Computed values

Au2Ag (Immm), under biaxial strain of -4.5% in the (001) plane by DFT-PBEsol → density of electronic states g(E) within roughly 0.2 eV on either side of the Fermi level 0.291 states/eV per atom, strain energy Es 40.11 meV per atom, half-trace of the in-plane stress tensor (compression negative) -7.756 GPa
Sc3AlGe (Pm-3m) by DFT (r2SCAN) → shear modulus (VRH average) 43.51 GPa, polycrystalline Young's modulus (Hill) 106.5 GPa, elastic constant C11 178.2 GPa, elastic constant C12 7.09 GPa, elastic constant C44 26.67 GPa, Hill-averaged Poisson ratio 0.223
PtSr2TeO6 (I4/m), under biaxial strain of -1.5% in the (100) plane by SevenNet-l3i5 (machine-learned potential) → cell volume per atom 13.7 A^3/atom
Sr3HfTi2O9 (P4/mmm), +0.8% biaxial strain in the (110) plane by PBEsol+U → calculated minimum direct energy gap 2.348 eV
VTiTa2C4 (C2/m) by SCAN → density of electronic states g(E) within roughly 0.2 eV on either side of the Fermi level 0.396 states/eV per atom
NdFeS3 (Pm-3m) by PET-OMat-S (machine-learned potential) → shear modulus (VRH average) 20.53 GPa, polycrystalline Young's modulus (Hill) 57.07 GPa, elastic constant C11 124.8 GPa, elastic constant C12 66.80 GPa, elastic constant C44 16.25 GPa
Hf3W4Si5 (Cm), +1.5% (001) biaxial strain, out-of-plane dimension fixed by DFT-PBE → density of electronic states g(E) within roughly 0.4 eV on either side of the Fermi level 0.516 states/eV per atom, strain energy Es 8.090 meV per atom, half-trace of the in-plane stress tensor (compression negative) 4.913 GPa
SnGeSi2O8 (Pm), under biaxial strain of +1% in the (010) plane by rigid-ion Morse (force field) → strain energy Es 2.618 meV per atom, half-trace of the in-plane stress tensor (compression negative) 4.321 GPa
SnSi3O8 (C2/m), under biaxial strain of +1% in the (010) plane by DFT-PBEsol (remark: without LO-TO splitting) → highest Γ-point phonon frequency 851 cm^-1
AlGa3N4 (P-43m), under biaxial strain of +1.6% in the (001) plane by RPBE → strain energy Es 4.242 meV per atom, half-trace of the in-plane stress tensor (compression negative) 3.682 GPa
ZB GaAs by GFN1-xTB (tight binding) → empirically estimated Vickers hardness 4.388 GPa, longitudinal wave velocity of the polycrystalline aggregate 4.360 km s⁻¹, polycrystalline transverse sound velocity 2.414 km s⁻¹, θD from elastic constants 277.3 K [experiment: microindentation hardness 721 kgf/mm², or 7.07 GPa (zinc blende, 20 g load, PMT-3 microhardness tester), longitudinal speed of sound 5.24 km/s, transverse speed of sound 3.35 km/s (single crystal, 300 K, piezoelectrically active shear mode), Debye temperature 344 K (zincblende, 300 K)]
Tl2PdSi2 (P-3m1) by DFT (r2SCAN) (remark: doubtful: it includes the strain energy of another functional's geometry) → ΔEf 0.19 eV atom⁻¹
GaAlN2 (R-3m) by PET-OMAD-S+D3(BJ) (machine-learned potential) → bulk elastic modulus 270 GPa
LiNaB2O4 (I-4), uniaxially strained by -1.2% along [110] by PBE+D3(BJ) (remark: doubtful: the cell isn't fully relaxed) → effective mass of electrons 0.65 m_e
RbSb2 (Fd-3m) by DFT-PBEsol → bulk elastic modulus 36 GPa
AlYN2 (P4/mmm) by DFT-PBEsol → effective mass of electrons 0.10 m_e